Computed values

baddeleyite-type hafnium oxide, Mo in an interstitial position (Mo_i), charge -1, spin 1/2, about C1 symmetry, nucleus: Hf with 7 O at 2.04 to 2.25 Å, 5.28 Å from the atom with the most spin | PBEsol on HSE06 geometries (remark: hardly checked against measurements for such a metal; the isotropic part lacks core polarization) | ¹⁷⁷Hf isotropic hyperfine parameter a_iso: 6.83 MHz | axial part (A∥ − A_iso)/2 of the ¹⁷⁷Hf hyperfine tensor: 0.83 MHz